Computed values

CaIrP₂Ru [P3₂21]
functional: r2SCAN meta-GGA
bulk modulus B0: 149 GPa

AgBi₅S₈ [F4̄3m]
functional: r²SCAN+rVV10
bulk modulus B0: 58 GPa

In₄MgMnSe₈ [R3m]
functional: r²SCAN+rVV10
bulk modulus B0: 62 GPa

Ba₃CoO₉Sb₂ [P6₃/mmc]
functional: r²SCAN+U
bulk modulus B0: 114 GPa

Au₂BaO₄ [I4₁/a]
functional: r2SCAN meta-GGA
bulk modulus B0: 104 GPa

ZrRu4Ga3 [R-3m]
functional: r2SCAN meta-GGA
bulk modulus B0: 215 GPa

CoNiScSn [F4̄3m]
functional: r2SCAN meta-GGA
bulk modulus B0: 133 GPa

Ba4NiO6 [R-3c]
functional: r²SCAN+U
bulk modulus B0: 81 GPa